Simulation summary

r2SCAN+rVV10 gives interstitial Pt in gamma-InSe (R3m) a Pt–In nearest-neighbour bond length for charge 0 of 2.63 Å.